DFT results

| formula | space group | case | functional | result |
|---|---|---|---|---|
| Hf-Nb-Cu compound HfNb2Cu | P4/mmm, no. 123 | - | r2SCAN | mean density of states in a window of roughly ±0.2 eV centred on E_F 0.826 states/eV per atom |
| In2GaS (indium gallium sulfide) | Cmcm, no. 63 | -3% (010) biaxial strain, out-of-plane dimension fixed | r2SCAN | mean density of states in a window of roughly ±0.2 eV centred on E_F 0.314 states/eV per atom; ⟨σ_∥⟩ (tension positive) -4.130 GPa |
| Ti-Al compound Ti4Al3 | P6/mmm, no. 191 | uniaxial strain ∥ [11-20]: +2%, transverse dimensions constant | vdW-DF-C09 | mean density of states in a window of roughly ±0.2 eV centred on E_F 0.600 states/eV per atom |
| Cu2RhBr6 (copper rhodium bromide) | R-3, no. 148 | - | r2SCAN+D3(BJ) | mean density of states in a window of roughly ±0.2 eV centred on E_F 0.781 states/eV per atom; spin polarisation of the electronic states near the Fermi level -99.03 %; maximum atom-resolved spin moment 0.300 μ_B |